First-principles data

With PBE, we obtain for orthorhombic Ag3Cu3Sn2 (space group Pmm2) (+1.5% shear deformation between [010] and [001]) a DOS within ~0.2 eV of EF of 0.286 states/eV per atom, a total energy per atom referenced to zero strain of 0.312 meV per atom and a shear stress of 0.396 GPa. With PBEsol, we obtain for hexagonal Pt4GeV (space group P-6m2) (biaxially strained by -2.4% in the (0001) plane) a DOS within ~0.2 eV of EF of 0.942 states/eV per atom, a spin polarization near the Fermi level of 36.63 %, a maximum site-projected spin moment of 0.907 μ_B, a total energy per atom referenced to zero strain of 23.90 meV per atom and a mean in-plane stress σ∥ (positive = tensile) of -10.73 GPa.